Computed values

FeB-type ZrGe, $\mathrm{As_{Ge}}$ defect, 1 in 16 | LDA | electronic DOS in a window of about ±0.4 eV centered on the Fermi energy 0.344 states/eV per atom
La5Rh2In (space group Fmmm), Pt substituting for Rh, 1 in 8 | HSEsol | electronic DOS in a window of about ±0.4 eV centered on the Fermi energy 0.837 states/eV per atom